DFT results

- ZrSrTeO6 in P312: DFT-PBEsol calculated minimum direct band gap 2.859 eV